Crystal  System  Theory  Remark  Quadrupole coupling constant C_Q of ¹¹⁵In [MHz]  EFG asymmetry parameter η
amorphous form of InGaZnO4  In atom (with a share of the trapped electrons; neighbours O at 2.11, 2.15 and 2.18 Å; nearest metal In at 2.84 Å; 1.31 Å from the defect) at an O vacancy (charge 0; the missing O was bonded to 3 In and 1 Zn; nearest metals In at 1.3 Å, In at 2.1 Å, Zn at 2.2 Å, In at 2.9 Å and Ga at 3.0 Å)  DFT (r2SCAN)  such values missed their lab check, which had only other elements; a learned potential made the glass; the sign means little, as η is near 1  162  0.94